DFT results

[SevenNet-l3i5 (machine-learned potential)] orthorhombic indium aluminum nitride (In4AlN5) [Imm2, #44], uniaxially strained by +2.4% along [010], zero transverse strain: strain energy E_s = 6.226 meV per atom, stress along the uniaxial loading direction (positive for tension) = 5.506 GPa
[DFT-PBEsol] rock-salt PbSe, +3% shear, axes [110] and [001]: strain energy E_s = 1.353 meV per atom, tangential stress = 0.469 GPa
[Stillinger-Weber (force field)] rhombohedral HgZn4SSe4 [R3m, #160], +1% biaxial strain parallel to (10-10): strain energy E_s = 1.541 meV per atom, average of the two in-plane principal stresses (tension taken as positive) = 1.065 GPa
[r2SCAN+D3(BJ)] NiAs-type MgSe [P63/mmc], +1.5% biaxial strain in the (0001) plane: strain energy E_s = 4.454 meV per atom, average of the two in-plane principal stresses (tension taken as positive) = 2.348 GPa
[DFT-r2SCAN] rhombohedral Ga4AlBN6 [R3, #146], [0001] axis strained uniaxially by -2%: strain energy E_s = 4.914 meV per atom, stress along the uniaxial loading direction (positive for tension) = -7.667 GPa
[DFT-r2SCAN] monoclinic AlNbO4, +2% (001) biaxial strain, out-of-plane dimension fixed: strain energy E_s = 12.97 meV per atom, average of the two in-plane principal stresses (tension taken as positive) = 8.405 GPa
[GFN1-xTB (tight binding)] monoclinic Nb-Cr compound Nb6Cr [C2/m, #12], [100] axis strained uniaxially by -1%: strain energy E_s = 0.528 meV per atom, stress along the uniaxial loading direction (positive for tension) = -0.951 GPa
[optPBE-vdW] monoclinic Zr3S3SeTe2 [Cm, #8], +3% (001) biaxial strain, out-of-plane dimension fixed: strain energy E_s = 19.30 meV per atom, average of the two in-plane principal stresses (tension taken as positive) = 3.651 GPa
[bond-order (force field)] ZnTe [F-43m], +2.25% shear strain between [001] and [110]: strain energy E_s = 1.142 meV per atom, tangential stress = 0.591 GPa
[SG4] L12 Pd3Sn [Pm-3m], -1.5% biaxial strain in the (111) plane: strain energy E_s = 7.437 meV per atom, average of the two in-plane principal stresses (tension taken as positive) = -5.274 GPa
[rigid-ion Morse (force field)] trigonal SnGeSiO6 [P312, #149], -4.5% biaxial strain parallel to (0001): strain energy E_s = 75.16 meV per atom, average of the two in-plane principal stresses (tension taken as positive) = -28.89 GPa
[SevenNet-0 (machine-learned potential)] Mg2Cd3Se3Te2 [R3m], -3.6% uniaxial strain along [0001]: strain energy E_s = 6.000 meV per atom, stress along the uniaxial loading direction (positive for tension) = -1.678 GPa
[r2SCAN+D3(BJ)] monoclinic Mo2S2SeTe [Cm, #8], +2% biaxial strain parallel to (100): strain energy E_s = 11.06 meV per atom, average of the two in-plane principal stresses (tension taken as positive) = 4.273 GPa
[PET-OMat-S+D3(BJ) (machine-learned potential)] gamma-InSe [R3m], -1% biaxial strain in the (0001) plane: strain energy E_s = 1.380 meV per atom, average of the two in-plane principal stresses (tension taken as positive) = -0.756 GPa
[DFT-HSE06] Ga2At3 [I41/amd], +1.5% biaxial strain in the (110) plane: strain energy E_s = 1.261 meV per atom, average of the two in-plane principal stresses (tension taken as positive) = 0.347 GPa
[DFT-PBEsol] rhombohedral magnesium cadmium tungsten oxide (MgCd2WO6) [R3, #146], +3% shear, axes [0001] and [11-20]: strain energy E_s = 2.133 meV per atom, tangential stress = 1.967 GPa
[DFT-PBEsol] stannite Cu2ZnGeS4 [I-42m, #121], [001] axis strained uniaxially by +1.6%: strain energy E_s = 0.900 meV per atom, stress along the uniaxial loading direction (positive for tension) = 1.007 GPa
[DFT-PBEsol] LiScPtSn [F-43m], +3% biaxial strain in the (001) plane: strain energy E_s = 13.51 meV per atom, average of the two in-plane principal stresses (tension taken as positive) = 4.296 GPa
[PET-OMAD-S (machine-learned potential)] Al3Ga2Sb2As3 [Cm], -0.5% biaxial strain in the (001) plane: strain energy E_s = 0.392 meV per atom, average of the two in-plane principal stresses (tension taken as positive) = -0.518 GPa
[vdW-DF] tetragonal indium gallium aluminum nitride (InGaAl2N4) [P-42m, #111], +1% biaxial strain parallel to (001): strain energy E_s = 1.500 meV per atom, average of the two in-plane principal stresses (tension taken as positive) = 1.863 GPa
[PET-OMat-S (machine-learned potential)] rock-salt SnTe, -1% biaxial strain parallel to (111): strain energy E_s = 0.849 meV per atom, average of the two in-plane principal stresses (tension taken as positive) = -0.443 GPa
[PET-OMat-S (machine-learned potential)] rhombohedral Cd5S2Se3 [R3m, #160], +1% (0001) biaxial strain, out-of-plane dimension fixed: strain energy E_s = 1.906 meV per atom, average of the two in-plane principal stresses (tension taken as positive) = 1.050 GPa
[DFT-PBEsol] GaAl3PAs3 [Cm], -1.5% biaxial strain in the (010) plane: strain energy E_s = 4.876 meV per atom, average of the two in-plane principal stresses (tension taken as positive) = -2.371 GPa
[Tersoff (force field)] Si7C [Pmm2], -1.2% uniaxial strain along [010]: strain energy E_s = 1.278 meV per atom, stress along the uniaxial loading direction (positive for tension) = -1.992 GPa
[SOGGA] tetragonal CdSiN2 [I-42d, #122], +1.2% biaxial strain parallel to (001): strain energy E_s = 2.040 meV per atom, average of the two in-plane principal stresses (tension taken as positive) = 2.353 GPa
[PET-OMat-S (machine-learned potential)] orthorhombic CN [Pnnm, #58], -1.5% biaxial strain parallel to (010): strain energy E_s = 11.49 meV per atom, average of the two in-plane principal stresses (tension taken as positive) = -12.43 GPa
[r2SCAN+D3(BJ)] rhombohedral gallium sulfide (GaS) [R-3m, #166], uniaxially strained by -1.5% along [0001], zero transverse strain: strain energy E_s = 1.005 meV per atom, stress along the uniaxial loading direction (positive for tension) = -0.740 GPa
[optB88-vdW] B1 YN, [001] axis strained uniaxially by -3%: strain energy E_s = 14.26 meV per atom, stress along the uniaxial loading direction (positive for tension) = -10.78 GPa
[BEEF-vdW] tetragonal BaYSe2F [P4/mmm, #123], -3% (001) biaxial strain, out-of-plane dimension fixed: strain energy E_s = 24.44 meV per atom, average of the two in-plane principal stresses (tension taken as positive) = -4.930 GPa
[DFT-PBEsol] rhombohedral KNbO3 [R3m], +1.5% uniaxial strain along [11-20]: strain energy E_s = 0.988 meV per atom, stress along the uniaxial loading direction (positive for tension) = 2.087 GPa
[DFT-PBEsol] rhombohedral magnesium zinc oxide (Mg3ZnO4) [R-3m, #166], uniaxially strained by -1.5% along [0001], zero transverse strain: strain energy E_s = 2.568 meV per atom, stress along the uniaxial loading direction (positive for tension) = -5.113 GPa
[DFT-PBEsol] rhombohedral ZnInAsSe [R3m, #160], +0.5% biaxial strain parallel to (0001): strain energy E_s = 0.275 meV per atom, average of the two in-plane principal stresses (tension taken as positive) = 0.575 GPa